Calculated properties

PBEsol on HSE06 geometries gives a Si dangling bond (backed by three N) with Al in place of the Si (charge -1; spin moment 1 μB; 2.1 Å into the amorphous Si3N4 from the interface; nearest its centre are Al at 0.0 Å, N at 1.8 Å and N at 1.9 Å) in a stack of SiO$_2$-on-Si$_3$N$_4$ structure (remark: atoms' shifts narrowly missed their lab check; one small model of the interface) a change in initial-state Si 2p binding energy caused by the defect at one atom 3.6 Å from its centre of -0.40 eV.